Relaxed structures from a DFT study of interstitial C at the threading edge (a-type) dislocation in AlN (P63mc)

They can include metastable forms and reference structures, such as a clean host or a free molecule. Learned potentials proposed many of the starting structures, and made any amorphous part.

The defect in the dipole's cell (Al340CN340, charge +1, net moment 1 μB), relaxed in r2SCAN:
681
Lattice="26.4386 0 -0.0002 1.6211 26.9622 -0.0001 0 0 9.9566" pbc="T T T"
Al 22.22 16.195 0.012
Al 18.058 19.357 0.02
Al 15.076 19.535 0
Al 16.854 22.148 -0.001
Al 19.899 22.07 0.037
N 8.991 9.059 1.817
N 20.889 19.118 1.823
N 23.632 19.267 1.841
N 22.172 0.123 1.899
N 18.907 0.17 1.907
N 25.468 0.231 1.895
N 2.364 0.424 1.893
N 15.578 0.374 1.904
N 5.684 0.6 1.895
N 12.259 0.577 1.901
N 8.972 0.673 1.899
N 20.562 2.81 1.896
N 23.789 2.818 1.894
N 0.62 2.924 1.894
N 17.319 2.898 1.9
N 3.941 3.102 1.894
N 14.012 3.084 1.9
N 7.304 3.309 1.899
N 10.656 3.304 1.901
N 19.008 5.52 1.893
N 22.181 5.479 1.891
N 25.363 5.519 1.89
N 2.148 5.642 1.894
N 15.803 5.641 1.899
N 5.447 5.858 1.902
N 12.516 5.862 1.906
N 8.983 6.248 1.93
N 20.664 8.198 1.884
N 23.723 8.19 1.882
N 17.625 8.295 1.885
N 26.773 8.277 1.88
N 3.336 8.457 1.876
N 14.638 8.473 1.881
N 6.217 8.741 1.852
N 11.766 8.754 1.855
N 22.201 10.902 1.876
N 19.227 10.978 1.88
N 25.181 10.951 1.874
N 1.689 11.122 1.873
N 16.287 11.153 1.88
N 4.597 11.361 1.867
N 13.385 11.383 1.872
N 7.493 11.613 1.853
N 10.489 11.62 1.855
N 23.681 13.627 1.868
N 20.741 13.653 1.875
N 17.824 13.835 1.881
N 26.596 13.793 1.869
N 3.071 14.013 1.869
N 14.913 14.05 1.88
N 5.997 14.227 1.866
N 11.986 14.242 1.87
N 8.991 14.305 1.865
N 22.232 16.319 1.873
N 19.342 16.499 1.878
N 25.082 16.465 1.857
N 1.552 16.67 1.867
N 16.438 16.725 1.887
N 4.489 16.869 1.87
N 13.494 16.898 1.88
N 7.483 16.976 1.871
N 10.499 16.985 1.875
N 26.432 19.308 1.853
N 18.037 19.385 1.901
N 2.915 19.506 1.869
N 5.931 19.628 1.874
N 15.069 19.551 1.889
N 8.986 19.678 1.879
N 12.043 19.651 1.883
N 24.245 21.625 1.871
N 20.05 21.923 1.875
N 16.862 22.14 1.896
N 27.478 22.055 1.865
N 4.22 22.218 1.88
N 7.391 22.316 1.885
N 10.55 22.336 1.889
N 13.703 22.276 1.894
N 22.148 24.352 1.919
N 25.505 24.466 1.899
N 18.745 24.63 1.908
N 2.428 24.721 1.889
N 15.44 24.838 1.903
N 5.716 24.887 1.89
N 8.962 24.977 1.893
N 12.192 24.96 1.897
C 23.314 20.628 2.106
Al 22.174 1.949 2.474
Al 18.926 1.995 2.477
Al 25.443 2.042 2.472
Al 2.317 2.217 2.473
Al 15.627 2.176 2.479
Al 5.654 2.403 2.474
Al 12.299 2.383 2.478
Al 8.978 2.487 2.475
Al 20.584 4.617 2.476
Al 23.779 4.624 2.475
Al 0.562 4.722 2.475
Al 17.38 4.703 2.478
Al 3.838 4.889 2.477
Al 14.119 4.877 2.481
Al 7.2 5.099 2.498
Al 10.762 5.097 2.499
Al 19.111 7.32 2.481
Al 22.19 7.278 2.478
Al 25.276 7.316 2.478
Al 1.906 7.434 2.479
Al 16.06 7.438 2.483
Al 4.908 7.623 2.481
Al 13.07 7.629 2.484
Al 7.738 7.927 2.487
Al 10.249 7.935 2.49
Al 20.691 9.989 2.48
Al 23.705 9.98 2.478
Al 17.701 10.092 2.481
Al 26.708 10.07 2.476
Al 3.226 10.254 2.473
Al 14.755 10.274 2.478
Al 6.13 10.515 2.47
Al 11.857 10.528 2.473
Al 8.993 10.756 2.469
Al 22.203 12.678 2.479
Al 25.184 12.73 2.475
Al 19.23 12.763 2.482
Al 1.683 12.913 2.471
Al 16.302 12.95 2.48
Al 4.599 13.145 2.47
Al 13.39 13.17 2.476
Al 7.513 13.361 2.473
Al 10.475 13.369 2.475
Al 20.727 15.42 2.486
Al 23.696 15.384 2.482
Al 17.821 15.623 2.486
Al 26.609 15.573 2.467
Al 3.083 15.798 2.47
Al 14.912 15.841 2.482
Al 6.016 15.997 2.473
Al 11.974 16.015 2.479
Al 8.994 16.072 2.475
Al 22.223 18.058 2.48
Al 25.106 18.217 2.466
Al 19.387 18.271 2.499
Al 1.522 18.449 2.47
Al 16.493 18.516 2.493
Al 4.461 18.651 2.47
Al 13.526 18.682 2.482
Al 7.473 18.755 2.473
Al 10.508 18.765 2.477
Al 26.054 21.027 2.462
Al 18.342 21.148 2.513
Al 2.697 21.279 2.46
Al 15.232 21.333 2.485
Al 5.837 21.41 2.467
Al 12.107 21.435 2.477
Al 8.976 21.462 2.472
Al 23.873 23.568 2.465
Al 20.346 23.701 2.508
Al 27.274 23.825 2.464
Al 17.025 23.923 2.489
Al 4.12 24.002 2.466
Al 7.361 24.104 2.47
Al 10.571 24.127 2.475
Al 13.781 24.065 2.479
Al 22.155 26.233 2.478
Al 25.463 26.307 2.467
Al 18.813 26.433 2.485
Al 2.366 26.511 2.469
Al 15.494 26.635 2.48
Al 5.682 26.681 2.47
Al 8.962 26.776 2.473
Al 12.216 26.761 2.476
Al 21.346 20.767 2.601
N 7.707 7.838 4.34
N 10.28 7.841 4.341
N 8.994 10.726 4.326
N 7.522 13.342 4.348
N 22.232 18.013 4.327
N 25.069 18.167 4.324
N 18.925 2.011 4.388
N 22.175 1.962 4.385
N 25.445 2.065 4.381
N 2.317 2.245 4.382
N 15.627 2.2 4.39
N 5.656 2.429 4.388
N 12.296 2.407 4.393
N 8.978 2.51 4.391
N 20.586 4.625 4.381
N 23.778 4.635 4.379
N 0.559 4.739 4.378
N 17.384 4.714 4.384
N 3.832 4.911 4.383
N 14.124 4.896 4.388
N 7.215 5.131 4.391
N 10.748 5.128 4.394
N 19.117 7.316 4.373
N 22.191 7.277 4.372
N 25.272 7.316 4.37
N 1.891 7.427 4.366
N 16.076 7.427 4.371
N 4.877 7.599 4.359
N 13.103 7.602 4.364
N 20.689 9.979 4.368
N 23.707 9.972 4.366
N 17.697 10.076 4.369
N 26.713 10.057 4.363
N 3.232 10.235 4.361
N 14.752 10.253 4.368
N 6.134 10.488 4.35
N 11.854 10.499 4.354
N 19.219 12.743 4.367
N 22.201 12.665 4.363
N 25.195 12.714 4.359
N 1.7 12.892 4.359
N 16.29 12.929 4.37
N 4.613 13.126 4.357
N 13.378 13.149 4.364
N 10.468 13.349 4.35
N 20.717 15.395 4.359
N 23.703 15.36 4.351
N 26.625 15.546 4.351
N 17.814 15.605 4.375
N 3.091 15.784 4.359
N 14.904 15.823 4.372
N 6.023 15.984 4.357
N 11.967 16.001 4.364
N 8.994 16.061 4.358
N 19.404 18.255 4.385
N 1.489 18.446 4.358
N 16.503 18.503 4.382
N 4.45 18.643 4.363
N 13.528 18.673 4.376
N 7.469 18.751 4.366
N 10.507 18.76 4.37
N 21.364 20.785 4.432
N 25.962 21.075 4.368
N 18.369 21.164 4.408
N 2.666 21.285 4.374
N 15.244 21.337 4.392
N 5.826 21.416 4.374
N 12.11 21.44 4.382
N 8.973 21.468 4.376
N 23.878 23.541 4.374
N 20.358 23.716 4.411
N 27.26 23.849 4.379
N 17.036 23.942 4.401
N 4.112 24.02 4.379
N 7.358 24.12 4.38
N 10.572 24.141 4.383
N 13.786 24.08 4.39
N 22.155 26.239 4.395
N 25.464 26.33 4.381
N 2.364 26.54 4.381
N 18.814 26.456 4.396
N 5.682 26.706 4.383
N 15.494 26.659 4.393
N 8.963 26.797 4.385
N 12.216 26.781 4.389
Al 5.436 5.868 4.937
Al 12.529 5.87 4.94
Al 8.987 6.306 4.859
Al 8.992 9 4.939
Al 18.895 0.205 4.965
Al 22.172 0.158 4.962
Al 25.48 0.274 4.958
Al 15.571 0.405 4.969
Al 2.37 0.459 4.96
Al 5.688 0.627 4.96
Al 12.255 0.602 4.965
Al 8.972 0.694 4.962
Al 20.56 2.832 4.963
Al 23.792 2.844 4.96
Al 17.314 2.923 4.963
Al 0.625 2.955 4.958
Al 3.943 3.131 4.957
Al 14.01 3.111 4.961
Al 7.305 3.337 4.952
Al 10.655 3.331 4.954
Al 19.011 5.53 4.961
Al 22.182 5.49 4.961
Al 25.362 5.531 4.958
Al 2.142 5.655 4.953
Al 15.812 5.652 4.957
Al 20.664 8.192 4.965
Al 23.722 8.186 4.963
Al 17.627 8.285 4.966
Al 26.773 8.27 4.962
Al 3.333 8.442 4.961
Al 14.643 8.457 4.965
Al 6.223 8.707 4.952
Al 11.762 8.717 4.955
Al 22.199 10.885 4.968
Al 25.19 10.932 4.964
Al 19.217 10.958 4.969
Al 1.703 11.098 4.961
Al 16.276 11.131 4.968
Al 4.612 11.337 4.959
Al 13.372 11.358 4.964
Al 7.507 11.583 4.957
Al 10.478 11.59 4.959
Al 20.728 13.623 4.971
Al 23.687 13.593 4.968
Al 17.807 13.811 4.973
Al 26.618 13.757 4.961
Al 3.091 13.988 4.96
Al 14.896 14.025 4.968
Al 6.015 14.204 4.96
Al 11.972 14.22 4.965
Al 8.993 14.287 4.961
Al 22.218 16.264 4.955
Al 25.109 16.392 4.963
Al 19.331 16.476 4.986
Al 1.566 16.646 4.961
Al 16.426 16.703 4.976
Al 4.503 16.851 4.962
Al 13.484 16.879 4.971
Al 7.489 16.964 4.963
Al 10.496 16.973 4.966
Al 23.59 19.01 4.998
Al 26.386 19.293 4.964
Al 18.05 19.372 4.986
Al 2.903 19.493 4.965
Al 15.073 19.539 4.981
Al 5.928 19.622 4.965
Al 12.044 19.644 4.972
Al 8.986 19.674 4.967
Al 24.237 21.779 4.996
Al 16.868 22.147 4.995
Al 27.471 22.074 4.971
Al 4.217 22.23 4.964
Al 7.391 22.325 4.964
Al 10.55 22.344 4.968
Al 13.705 22.282 4.975
Al 22.111 24.405 4.968
Al 25.533 24.535 4.955
Al 18.74 24.658 4.987
Al 2.437 24.756 4.961
Al 5.72 24.911 4.962
Al 15.438 24.86 4.975
Al 8.965 24.994 4.964
Al 12.191 24.978 4.968
Al 20.91 19.121 5.052
Al 20.078 21.917 5.085
N 6.218 8.742 6.83
N 11.766 8.754 6.833
N 8.991 9.059 6.795
N 4.598 11.361 6.845
N 13.385 11.384 6.85
N 7.493 11.614 6.832
N 10.489 11.62 6.833
N 20.733 13.629 6.85
N 23.685 13.599 6.844
N 26.603 13.779 6.848
N 3.071 14.015 6.849
N 5.997 14.228 6.844
N 11.986 14.243 6.849
N 8.992 14.305 6.844
N 22.22 16.225 6.817
N 25.098 16.416 6.841
N 1.549 16.673 6.848
N 4.488 16.871 6.848
N 7.482 16.977 6.85
N 23.567 19.016 6.843
N 26.378 19.314 6.839
N 2.896 19.506 6.848
N 22.172 0.137 6.879
N 18.904 0.186 6.883
N 25.471 0.241 6.873
N 2.363 0.423 6.871
N 15.575 0.382 6.882
N 5.683 0.599 6.874
N 12.259 0.577 6.88
N 8.972 0.673 6.878
N 20.562 2.816 6.874
N 23.79 2.822 6.872
N 0.622 2.927 6.871
N 17.317 2.902 6.878
N 3.941 3.101 6.873
N 14.011 3.086 6.878
N 7.303 3.308 6.877
N 10.655 3.304 6.88
N 19.007 5.521 6.872
N 22.181 5.48 6.868
N 25.364 5.519 6.868
N 2.15 5.641 6.872
N 15.802 5.642 6.877
N 5.447 5.858 6.88
N 12.515 5.863 6.884
N 8.983 6.248 6.908
N 20.663 8.195 6.862
N 23.723 8.188 6.86
N 17.624 8.294 6.863
N 26.775 8.274 6.858
N 3.338 8.456 6.854
N 14.637 8.475 6.859
N 22.2 10.893 6.854
N 25.184 10.942 6.851
N 19.223 10.971 6.857
N 1.692 11.117 6.851
N 16.287 11.155 6.859
N 17.826 13.841 6.862
N 14.913 14.051 6.858
N 19.357 16.516 6.872
N 16.441 16.729 6.865
N 13.495 16.898 6.858
N 10.499 16.985 6.853
N 20.987 19.161 6.931
N 18.058 19.391 6.871
N 15.078 19.549 6.869
N 5.924 19.628 6.854
N 8.985 19.677 6.858
N 12.045 19.65 6.863
N 24.073 21.783 6.886
N 20.062 21.952 6.942
N 27.419 22.044 6.869
N 16.877 22.134 6.896
N 4.202 22.214 6.864
N 7.385 22.314 6.864
N 10.549 22.335 6.868
N 13.708 22.274 6.876
N 22.14 24.4 6.893
N 25.508 24.505 6.871
N 2.421 24.718 6.869
N 18.743 24.653 6.897
N 15.443 24.837 6.884
N 5.712 24.885 6.869
N 8.962 24.975 6.872
N 12.192 24.959 6.876
Al 6.131 10.515 7.448
Al 8.993 10.756 7.447
Al 1.688 12.908 7.45
Al 4.6 13.146 7.448
Al 26.618 15.557 7.449
Al 3.081 15.803 7.448
Al 25.06 18.178 7.443
Al 1.486 18.462 7.443
Al 4.448 18.653 7.448
Al 22.497 20.53 7.372
Al 25.883 21.049 7.42
Al 18.441 21.165 7.441
Al 2.659 21.277 7.441
Al 5.827 21.409 7.446
Al 23.855 23.605 7.427
Al 27.252 23.828 7.441
Al 4.113 23.999 7.446
Al 7.359 24.103 7.449
Al 22.147 26.247 7.449
Al 25.465 26.323 7.446
Al 2.363 26.51 7.448
Al 5.681 26.679 7.449
Al 18.925 2.003 7.454
Al 22.174 1.956 7.452
Al 25.445 2.047 7.45
Al 2.317 2.217 7.451
Al 15.625 2.181 7.456
Al 5.653 2.402 7.452
Al 12.299 2.383 7.456
Al 8.978 2.487 7.454
Al 20.584 4.62 7.454
Al 23.779 4.626 7.453
Al 0.564 4.723 7.453
Al 17.378 4.706 7.456
Al 3.838 4.889 7.456
Al 14.117 4.879 7.459
Al 7.2 5.098 7.476
Al 10.762 5.097 7.477
Al 19.11 7.32 7.459
Al 22.19 7.277 7.456
Al 25.277 7.316 7.456
Al 1.907 7.433 7.457
Al 16.059 7.439 7.461
Al 4.909 7.622 7.459
Al 13.07 7.63 7.462
Al 7.739 7.927 7.465
Al 10.249 7.936 7.468
Al 20.689 9.986 7.458
Al 23.706 9.976 7.455
Al 17.698 10.09 7.459
Al 26.71 10.066 7.454
Al 3.228 10.252 7.452
Al 14.755 10.275 7.457
Al 11.857 10.529 7.451
Al 22.201 12.667 7.455
Al 25.19 12.718 7.452
Al 19.224 12.753 7.459
Al 16.302 12.954 7.458
Al 13.391 13.171 7.454
Al 7.513 13.362 7.452
Al 10.475 13.369 7.454
Al 23.7 15.35 7.451
Al 20.717 15.388 7.46
Al 17.828 15.637 7.462
Al 14.915 15.844 7.459
Al 6.015 15.999 7.451
Al 11.975 16.016 7.456
Al 8.994 16.073 7.453
Al 22.22 17.922 7.454
Al 19.439 18.323 7.464
Al 16.517 18.524 7.463
Al 13.532 18.682 7.459
Al 7.469 18.756 7.451
Al 10.508 18.765 7.454
Al 15.248 21.332 7.457
Al 12.11 21.435 7.455
Al 8.974 21.461 7.451
Al 20.356 23.677 7.451
Al 17.04 23.922 7.455
Al 10.572 24.126 7.453
Al 13.785 24.064 7.456
Al 18.813 26.444 7.453
Al 15.496 26.635 7.456
Al 8.962 26.775 7.451
Al 12.216 26.76 7.454
N 25.273 7.315 9.348
N 1.892 7.427 9.345
N 16.075 7.427 9.35
N 4.877 7.599 9.338
N 13.103 7.603 9.342
N 7.707 7.838 9.318
N 10.28 7.841 9.32
N 20.688 9.977 9.347
N 23.708 9.969 9.344
N 17.695 10.074 9.348
N 26.714 10.055 9.342
N 3.232 10.235 9.34
N 14.752 10.254 9.346
N 6.134 10.488 9.328
N 11.854 10.499 9.332
N 8.994 10.727 9.304
N 19.213 12.736 9.346
N 22.201 12.657 9.342
N 25.2 12.706 9.338
N 1.7 12.892 9.339
N 16.289 12.931 9.348
N 4.612 13.127 9.335
N 13.378 13.149 9.342
N 7.521 13.343 9.327
N 10.468 13.349 9.329
N 23.708 15.335 9.331
N 20.712 15.369 9.343
N 26.621 15.548 9.336
N 3.089 15.787 9.337
N 14.905 15.824 9.35
N 6.021 15.985 9.336
N 11.967 16.001 9.342
N 8.993 16.062 9.337
N 22.238 17.888 9.327
N 25.051 18.171 9.324
N 19.418 18.278 9.348
N 1.477 18.45 9.332
N 4.444 18.645 9.34
N 7.467 18.752 9.344
N 10.507 18.76 9.348
N 22.622 20.62 9.303
N 25.859 21.064 9.34
N 18.925 2.018 9.368
N 22.175 1.968 9.364
N 25.446 2.067 9.361
N 2.317 2.244 9.361
N 15.625 2.205 9.368
N 5.656 2.428 9.366
N 12.296 2.408 9.371
N 8.978 2.509 9.369
N 20.587 4.628 9.359
N 23.779 4.636 9.357
N 0.559 4.739 9.357
N 17.383 4.717 9.362
N 3.832 4.911 9.361
N 14.123 4.897 9.366
N 7.215 5.131 9.369
N 10.747 5.128 9.372
N 19.116 7.316 9.351
N 22.191 7.277 9.35
N 17.816 15.611 9.35
N 16.516 18.506 9.361
N 13.531 18.672 9.353
N 18.41 21.146 9.383
N 2.641 21.282 9.351
N 15.251 21.332 9.368
N 5.819 21.416 9.352
N 12.112 21.439 9.36
N 8.972 21.467 9.354
N 23.865 23.608 9.378
N 20.373 23.742 9.391
N 27.243 23.848 9.357
N 17.045 23.94 9.379
N 4.107 24.018 9.357
N 7.357 24.12 9.358
N 10.573 24.14 9.362
N 13.788 24.079 9.368
N 22.15 26.256 9.377
N 25.466 26.338 9.366
N 2.361 26.537 9.359
N 18.815 26.476 9.372
N 5.681 26.705 9.361
N 15.496 26.659 9.371
N 8.963 26.796 9.364
N 12.216 26.781 9.367
Al 8.987 6.306 9.837
Al 23.535 19.038 9.829
Al 24.09 21.782 9.762
Al 18.897 0.217 9.945
Al 22.174 0.165 9.938
Al 25.48 0.275 9.937
Al 15.567 0.415 9.947
Al 2.369 0.457 9.938
Al 5.687 0.626 9.938
Al 12.255 0.602 9.943
Al 8.972 0.694 9.94
Al 20.561 2.836 9.941
Al 23.793 2.845 9.938
Al 17.314 2.927 9.941
Al 0.625 2.955 9.937
Al 3.943 3.131 9.935
Al 14.009 3.113 9.94
Al 7.305 3.337 9.931
Al 10.654 3.331 9.933
Al 19.011 5.531 9.94
Al 22.182 5.49 9.94
Al 25.362 5.531 9.937
Al 2.142 5.655 9.932
Al 15.811 5.652 9.936
Al 5.436 5.868 9.915
Al 12.528 5.871 9.918
Al 20.663 8.191 9.944
Al 23.723 8.184 9.942
Al 17.626 8.284 9.945
Al 26.773 8.268 9.94
Al 3.333 8.442 9.939
Al 14.643 8.457 9.943
Al 6.223 8.707 9.93
Al 11.761 8.717 9.933
Al 8.992 9 9.917
Al 22.2 10.88 9.946
Al 25.191 10.927 9.944
Al 19.215 10.954 9.948
Al 1.703 11.098 9.94
Al 16.276 11.132 9.945
Al 4.613 11.337 9.937
Al 13.372 11.358 9.942
Al 7.507 11.583 9.936
Al 10.478 11.59 9.937
Al 23.692 13.578 9.947
Al 17.807 13.812 9.948
Al 26.617 13.758 9.939
Al 3.091 13.99 9.937
Al 14.896 14.026 9.947
Al 6.014 14.205 9.939
Al 11.972 14.22 9.943
Al 8.993 14.287 9.939
Al 25.098 16.397 9.933
Al 1.563 16.65 9.935
Al 4.501 16.851 9.94
Al 13.484 16.879 9.949
Al 7.488 16.964 9.941
Al 10.496 16.972 9.944
Al 20.976 19.033 9.934
Al 26.372 19.295 9.928
Al 2.894 19.493 9.939
Al 5.925 19.622 9.942
Al 12.044 19.643 9.949
Al 8.985 19.674 9.944
Al 27.427 22.063 9.918
Al 4.205 22.227 9.937
Al 7.387 22.324 9.941
Al 10.55 22.343 9.945
Al 22.134 24.434 9.948
Al 25.524 24.539 9.934
Al 2.43 24.751 9.937
Al 5.718 24.909 9.94
Al 8.964 24.994 9.942
Al 12.191 24.977 9.945
Al 20.723 13.606 9.952
Al 19.338 16.472 9.95
Al 16.426 16.703 9.954
Al 13.705 22.281 9.951
Al 18.72 24.702 9.955
Al 15.436 24.862 9.951
